{"formula": "W4VC5", "sg": "P-6m2, #187", "xc": "r2SCAN", "ρ [g cm⁻³]": 13.78, "average distance from each atom to its closest neighbor [Å]": 2.174, "lattice parameter along the a axis [Å]": 2.902, "c-axis lattice parameter [Å]": 13.98, "mean bond length between the V site and its 6 nearest neighbours [Å]": 2.148}
{"formula": "AgRhPt2Al4", "sg": "P4mm, #99", "xc": "HSE06", "electronic density of states near the Fermi level (within about 0.2 eV) [states/eV per atom]": 0.271}
{"formula": "ZrTiSe2Te2", "sg": "P3m1, #156", "case": "-0.5% uniaxial strain along [11-20]", "xc": "HSE06+D3(BJ)", "theoretical electronic band gap [eV]": 0.0}
{"formula": "RuSn", "sg": "P213, #198", "xc": "BEEF-vdW", "cell volume per atom [Å³/atom]": 18}